Simulation summary

formula	case	functional	remark	result
thermal ALD of rhodium on Rh(111) with Rh(N,N'-dimethylacetamidinate)(CO)₂ followed by (CH₃)₃CNH₂	doses: 10 Pa for 2 s then 100 Pa for 10 s, with 5 s purges, Me-amd: N,N'-dimethylacetamidinate	a mean-field microkinetic model on r2SCAN+rVV10//rev-vdW-DF2 (worse than guessing on published processes)	this model missed its lab check; the model has no sink for the precursor's carbon, so any that stays limits growth; the slab's lower magnetic state isn't used; no growth of Rh, with solid C favoured; that may be false, as this functional puts deposition too far uphill	net growth per cycle (GPC) of Rh at 200 °C 0.00 atoms/nm²; net growth per cycle (GPC) of Rh at 300 °C 0.048 atoms/nm²
thermal ALD of RhSi on Si-terminated MnP-type RhSi(011) (axes b < a < c) from [RhCl(CO)2]2, then SiCl4, then H2	doses: 10 Pa for 2 s then 100 Pa for 10 s then 100 Pa for 10 s, with 5 s purges	a mean-field microkinetic model on RPBE//rev-vdW-DF2 (worse than guessing on published processes)	this model missed its lab check; growth from the precursor alone may be false; the model has no sink for the precursor's carbon, so any that stays limits growth; saturation is unsure, as dense layers rebuild the surface; no growth of RhSi; that may be false, as this functional puts deposition too far uphill; not yet steady	net growth per cycle (GPC) of Rh at 100 °C 0.0062 atoms/nm²; net growth per cycle (GPC) of Si at 100 °C 0.00 atoms/nm²; net growth per cycle (GPC) of Rh at 200 °C 0.066 atoms/nm²; net growth per cycle (GPC) of Si at 200 °C 0.00 atoms/nm²